DFT results

| formula | space group | system | functional | result |
|---|---|---|---|---|
| layered LiCoO2 | R-3m | +0.5% uniaxial strain along [0001] | DFT (PBE) | minimum optical phonon frequency ω$_{min}$ at the Γ point (imaginary modes negative) 218.9 cm^-1 |
| Ni-Pd-Al compound NiPdAl$_{2}$ | P2$_{1}$/m | - | SevenNet-0 (machine-learned potential) | minimum optical phonon frequency ω$_{min}$ at the Γ point (imaginary modes negative) 101.3 cm^-1 |
| SnGeSe4 | I-4 | +0.75% biaxial strain in the (001) plane | DFT (PBE) | minimum optical phonon frequency ω$_{min}$ at the Γ point (imaginary modes negative) 40.72 cm^-1; average ε$_{∞}$ 6.903; long-wavelength index of refraction (isotropic average) 2.627 |
| KYNiO$_{3}$ (potassium yttrium nickel oxide) | Imm2 | - | PET-OMAD-S (machine-learned potential) | minimum optical phonon frequency ω$_{min}$ at the Γ point (imaginary modes negative) -88.87 cm^-1 |